LCBOP (force field) predicts that diamond (C) (+3% biaxial strain in the (110) plane) has an energy relative to the unstrained cell of 35.96 meV/atom and a mean in-plane stress, positive in tension of 31.62 GPa.

PET-OMAD-S+D3(BJ) (machine-learned potential) predicts that BaSr2CaTe4 (P2/m) (+0.5% biaxial strain in the (100) plane) has an energy relative to the unstrained cell of 0.300 meV/atom and a mean in-plane stress, positive in tension of 0.271 GPa.

CHGNet 0.3.0 (machine-learned potential) predicts that scheelite-type ZrGeO4 (+1.5% biaxial strain in the (001) plane) has an energy relative to the unstrained cell of 5.607 meV/atom and a mean in-plane stress, positive in tension of 5.541 GPa.

PET-MAD-S 1.6 (machine-learned potential) gives Pb2Cd2SSe3 (Pm) (+1.2% shear strain between [001] and [010]) an energy relative to the unstrained cell of 0.212 meV/atom and a shear stress of 0.232 GPa.

PBEsol gives Sn2GeSe3 (P3m1) (-1.6% biaxial strain in the (11-20) plane) an energy relative to the unstrained cell of 4.196 meV/atom and a mean in-plane stress, positive in tension of -1.844 GPa.

rigid-ion Morse (force field) gives MgZnO2 (Pmmn) (+0.75% biaxial strain in the (100) plane) an energy relative to the unstrained cell of 1.159 meV/atom and a mean in-plane stress, positive in tension of 2.633 GPa.

PET-OMat-S+D3(BJ) (machine-learned potential) gives InGa3N4 (P-4m2) (+0.75% uniaxial strain along [100]) an energy relative to the unstrained cell of 0.530 meV/atom and a uniaxial stress, positive in tension of 1.782 GPa.

r²SCAN gives rock salt ZnO (-0.75% uniaxial strain along [001]) an energy relative to the unstrained cell of 0.243 meV/atom and a uniaxial stress, positive in tension of -1.048 GPa.

Hartree-Fock+SOC gives InGaTe2 (I4/mcm) (-1.5% uniaxial strain along [100]) an energy relative to the unstrained cell of 0.428 meV/atom and a uniaxial stress, positive in tension of -0.235 GPa.

PBEsol gives Ta3Mn3Ir3Al2Tl (Imm2) (-1.5% biaxial strain in the (001) plane) an energy relative to the unstrained cell of 7.675 meV/atom and a mean in-plane stress, positive in tension of -5.623 GPa.

MACE-MPA-0 (machine-learned potential) predicts that zinc blende SiGe (+1% uniaxial strain along [110]) has an energy relative to the unstrained cell of 0.752 meV/atom and a uniaxial stress, positive in tension of 1.108 GPa.

PBEsol predicts that Cs2LiInF6 (P-3m1) (+0.75% shear strain between [11-20] and [0001]) has an energy relative to the unstrained cell of 0.012 meV/atom and a shear stress of 0.028 GPa.

LDA gives Zn3In2O6 (R3m) (+1.5% biaxial strain in the (0001) plane) an energy relative to the unstrained cell of 5.070 meV/atom and a mean in-plane stress, positive in tension of 4.222 GPa.

MACE-MPA-0 (machine-learned potential) gives In4NAs3 (Amm2) (-1.5% biaxial strain in the (001) plane) an energy relative to the unstrained cell of 2.112 meV/atom and a mean in-plane stress, positive in tension of -0.890 GPa.

SevenNet-0 (machine-learned potential) gives InGa3P3Sb (R3m) (+1% biaxial strain in the (0001) plane) an energy relative to the unstrained cell of 1.450 meV/atom and a mean in-plane stress, positive in tension of 0.942 GPa.

vdW-DF gives Ba2Te2SeS (P1) (-1.2% biaxial strain in the (001) plane) an energy relative to the unstrained cell of 1.743 meV/atom and a mean in-plane stress, positive in tension of -0.607 GPa.

PET-OMAD-S (machine-learned potential) gives InAl3As2Sb2 (R3m) (+3% biaxial strain in the (0001) plane, other dimensions held) an energy relative to the unstrained cell of 19.04 meV/atom and a mean in-plane stress, positive in tension of 3.492 GPa.

PET-OMat-S (machine-learned potential) gives Hf3SnO8 (I-42m) (+2.4% biaxial strain in the (001) plane) an energy relative to the unstrained cell of 19.71 meV/atom and a mean in-plane stress, positive in tension of 11.13 GPa.

MACE-MPA-0 (machine-learned potential) predicts that ZnIn2SnO6 (R3) (-2.4% uniaxial strain along [0001]) has an energy relative to the unstrained cell of 3.525 meV/atom and a uniaxial stress, positive in tension of -3.746 GPa.

LDA predicts that BiTeS (C2/m) (+3.6% uniaxial strain along [010]) has an energy relative to the unstrained cell of 5.123 meV/atom and a uniaxial stress, positive in tension of 1.546 GPa.

PBEsol gives HgZn3STe3 (P3m1) (+2.4% biaxial strain in the (10-10) plane, other dimensions held) an energy relative to the unstrained cell of 10.97 meV/atom and a mean in-plane stress, positive in tension of 2.563 GPa.

WC predicts that BeO (F-43m) (+3% biaxial strain in the (001) plane, other dimensions held) has an energy relative to the unstrained cell of 18.07 meV/atom and a mean in-plane stress, positive in tension of 13.12 GPa.

optB88-vdW gives hexagonal-diamond Ge (P63/mmc) (-1.2% biaxial strain in the (11-20) plane) an energy relative to the unstrained cell of 3.037 meV/atom and a mean in-plane stress, positive in tension of -1.688 GPa.

SevenNet-0 (machine-learned potential) predicts that Cd4Hg2S3TeSe2 (Cm) (-1.2% biaxial strain in the (001) plane) has an energy relative to the unstrained cell of 1.788 meV/atom and a mean in-plane stress, positive in tension of -0.818 GPa.